{"formula": "α-aluminium oxide", "sg": "R-3c", "case": "Cu(i)–Ga(Al) center, charge +3, spin 1, about C1 symmetry, nucleus: Al with 6 O at 1.80 to 1.99 Å and 1 Cu at 2.28 Å, 2.28 Å from the atom with the most spin", "xc": "DD-PBE0 on HSE06 geometries", "quadrupole coupling eQVzz/h of ²⁷Al [MHz]": -0.72, "net spin on the atom (in its Voronoi cell) [electrons]": -0.007}
{"formula": "wurtzite AlN", "sg": "P63mc", "case": "Cr on Al's site, charge +2, spin 1/2, about Cs symmetry, nucleus: Al with 4 N at 1.87 to 1.97 Å, 3.12 Å from the atom with the most spin, mean of 2 alike", "xc": "DD-PBE0 on HSE06 geometries", "quadrupole coupling eQVzz/h of ²⁷Al [MHz]": 8.27, "net spin on the atom (in its Voronoi cell) [electrons]": 0.005}